DFT results

HSE06-D3(BJ)//r²SCAN+rVV10 run on otherwise H-covered Si(001)-2×1, reaction Si3H8(g) → Si3H7* + H* (dissociative adsorption) at the two atoms of one dimer (bare Si and bare Si), 2.36 nm² cell (remark: r2SCAN+rVV10 missed its lab check on barriers) finished: E(TS) − E(adsorbed reactants) = 0.11 eV, E_TS relative to the separated reactants = -0.78 eV, E_a,rev = 2.09 eV, overall energy barrier (largest rise from any state to a subsequent one) = 0.11 eV
r²SCAN+rVV10 run on amorphous SiO2 functionalized with 4.1 Si-CH3 groups per square nanometer, reaction RuO4 → RuO4 (which only trades O with the surface, and is left with no bond to it), 1.45 nm² surface unit cell (remark: this method missed its lab check on barriers; a lower path may exist; a lower, reacted state exists; may include the release of crowding strain; one patch of a glass that a learned potential made; the saddle may be that of another motion; the slab may have a lower form) finished: E_TS − E_IS, with the adsorbed state as initial state (IS) = 2.47 eV